{"formula": "MgO", "sg": "Fm-3m", "case": "Os on Mg's site, net spin 2 μB at charge +2 and 1 μB at charge +1", "xc": "DD-r2SCAN", "transition level above valence band (+2/+1) [eV]": 3.53, "transition level below conduction band (+2/+1) [eV]": 5.09}
{"formula": "InAl3As4", "sg": "P-43m", "case": "Pt on In's site, an ordered alloy", "xc": "DFT-r2SCAN", "remark": "this charge state isn't settled", "Bader charge of the Pt atom (defect charge +1) [e]": -0.31, "Bader charge of the Pt atom (defect charge 0) [e]": -0.28, "Bader charge of the Pt atom (defect charge -1) [e]": -0.35}
{"formula": "clean (10-10) surface of wurtzite ZnO", "case": "O atom (in C2H3O2; bonded to C, and to Zn of the surface; one of 2 alike) of reacted acetic acid (split into C2H3O2 (on Zn) and H (on O)), coverage = 0.75/nm2", "xc": "HSE06 ΔSCF on r2SCAN+rVV10 geometries", "remark": "other products may be lower", "core-level O 1s binding energy (from the vacuum level of the adsorbate-free surface, calibrated to one measured line) [eV]": 536.96, "core-level O 1s binding-energy shift (relative to the substrate's own line) [eV]": 1.58}
{"formula": "wurtzite aluminum nitride", "case": "defect pair of a zirconium-for-aluminum substitution and a carbon-for-nitrogen substitution, charge +1, spin 1/2, about C3v symmetry, nucleus: N with 4 Al at 1.90 to 1.96 Å, 5.08 Å from the atom with the most spin", "xc": "DFT-HSE06", "principal ¹⁴N hyperfine value (smallest in size) [MHz]": 0.37, "principal ¹⁴N hyperfine value (middle in size) [MHz]": 0.37, "principal ¹⁴N hyperfine value (largest in size) [MHz]": 2.18, "core-polarization part of the isotropic ¹⁴N hyperfine coupling [MHz]": -0.55}
{"formula": "amorphous Ga-Zn-O with Ga:Zn = 1:5", "case": "O atom (neighbours Zn at 1.94 Å (which has 4 O), Zn at 1.97 Å (4 O), Zn at 2.03 Å (4 O), Zn at 2.07 Å (5 O)), quenched sample no. 4, free of defects, convolved with a 1 eV broadening function, energies calibrated on the observed peak of ZnO", "xc": "r2SCAN with a full core hole", "remark": "such values missed their lab check; a learned potential made the glass", "onset of the O K-edge absorption (where the cross-section reaches 0.25 Mb) [eV]": 532.03, "centroid of the O K-edge absorption (over 528 to 548 eV) [eV]": 538.46, "peak energy of the O K-edge absorption (1st of 3 peaks) [eV]": 535.3, "peak energy of the O K-edge absorption (2nd of 3 peaks) [eV]": 537.7, "peak energy of the O K-edge absorption (3rd of 3 peaks) [eV]": 542.8}
{"formula": "BaF2(s)", "sg": "Fm-3m", "case": "etch reaction BaF2(s) + 2 pyridine(g) → BaF2(py)2(g) (py = pyridine)", "xc": "r2SCAN+rVV10", "overall reaction energy per atom removed [eV]": 2.59}
{"formula": "2H-MoTe2", "sg": "P63/mmc", "case": "interstitial Ta", "xc": "r2SCAN+rVV10", "remark": "this charge state isn't settled", "Bader charge of the Ta atom (defect charge +1) [e]": 1.15}
{"formula": "cubic yttrium oxide", "sg": "Ia-3, cubic", "case": "zinc-for-yttrium substitution, Y site type: 6 × O at mean 2.28 Å, spin polarization 0 μB at q = -1 and 1 μB at q = -2", "xc": "DD-r2SCAN", "remark": "it has rearranged away from the named sites; one charge is never the lowest (negative U); the host itself traps this carrier about as well", "transition level above valence band (-1/-2) [eV]": 6.32, "transition level below conduction band (-1/-2) [eV]": 0.49}
{"formula": "amorphous Ga2O3", "case": "O atom (of a hydroxyl; neighbours Ga at 1.88 Å (which has 4 O), Ga at 1.96 Å (5 O); H at 0.982 Å; 0.98 Å from the defect) at interstitial H (charge +1; as a hydroxyl; nearest metals Ga at 2.5 Å, Ga at 2.5 Å, Ga at 2.7 Å, Ga at 2.9 Å and Ga at 3.1 Å), 1 eV broadening, energy scale calibrated to ZnO's measured peak", "xc": "r2SCAN with half a core hole", "remark": "not checked against measurements; a learned potential made the glass", "peak cross-section of the O K-edge absorption (1st of 4 peaks) [Mb]": 0.95, "peak cross-section of the O K-edge absorption (2nd of 4 peaks) [Mb]": 1.26, "peak cross-section of the O K-edge absorption (3rd of 4 peaks) [Mb]": 0.70, "peak cross-section of the O K-edge absorption (4th of 4 peaks) [Mb]": 0.70}
{"formula": "zincblende zinc sulfide", "case": "carbon-for-zinc substitution, under the most favourable growth conditions for the dopant, Δμ_C = 0 eV and Δμ_Zn = -1.97 eV relative to the elemental phases", "xc": "r2SCAN with HSE06 band edges", "remark": "the defect may not keep this charge in a larger cell; an unsure finite-size correction; not checked against measurements", "formation energy with Fermi level at valence band top (charge -3) [eV]": 14.52}
{"formula": "interface-adjacent H interstitial in the HfO2/GaN(0001) heterostructure", "case": "1.2 Å into the GaN from interface 1, the Ga face, (0001), of GaN against HfO2, bonded to 1 N at charge +1, bonded to 1 Ga + 1 Hf at charge -1", "xc": "HISS", "remark": "one site in one model; a metastable level in HSE06; includes a wider rearrangement of the stack; the H stays a proton, with its electrons on the stack's own atoms; the same calculation in HSE06 missed its lab check", "transition level above valence band of GaN (+1/0) [eV]": 3.12}
{"formula": "Pca2₁ ZrO2 with 6.25% Y on cation sites and 3.12% H on anion sites", "case": "stress-free, Zr30Y2O62H2 SQS supercell, one configuration", "xc": "DFT-r2SCAN", "remark": "not checked against measurements", "lattice constant a [Å]": 5.294, "lattice constant b [Å]": 5.084, "lattice constant c [Å]": 5.118}